Task: estimate the DD-RSH-CAM result for rhombohedral LiBeH3 [#148].
Answer: computed E_gap 7.20 eV

Task: estimate the r2SCAN meta-GGA result for monoclinic Ba4Fe3TiO12 [#8].
Answer: calculated density 6.03 g/cc and formation energy ΔEcp relative to the most competing phases 10 meV per atom